1. CuPN2 (I-42d), Al substituting for Cu, 1 in 8: DFT (LDA) (remark: doubtful: it includes the strain energy of another functional's geometry) ΔE$_{sub}$ 1.85 eV
2. Mo2P3 (P-6m2), Te substituting for P (6-fold site), 1 in 21: r²SCAN-L (remark: doubtful: it includes the strain energy of another functional's geometry) ΔE$_{sub}$ 3.13 eV
3. Y8PtGe3Te4 (R-3m), Lu substituting for Y (next to 3 Ge and 3 Te), 1 in 16: DFT (r2SCAN) ΔE$_{sub}$ 0.35 eV
4. Cd$_{2}$STe (#156), arsenic at the sulfur position (site 2 of 3), 1 of 9 replaced: WC (remark: doubtful: it includes the strain energy of another functional's geometry) ΔE$_{sub}$ 1.67 eV